First-principles data

Compound	System	Method	Remark	Isotropic ⁵¹V hyperfine coupling constant [MHz]	⁵¹V anisotropic hyperfine coupling constant b (A$_{∥}$ = A$_{iso}$ + 2b) [MHz]
4H-silicon carbide	defect pair of Si-site vanadium and C-site P, 4H polytype, charge +1, spin 1/2, on the quasi-cubic site of C and the quasi-cubic site of Si, about Cs symmetry, nucleus: V with 4 C at 1.89 to 2.40 Å, 1 P at 2.31 Å and 1 Si at 2.63 Å, part of the defect and with the most spin	DFT-HSE06	transition-metal guests' couplings missed their lab check; the orbital term is left out, and may be large	-92.1	-88.6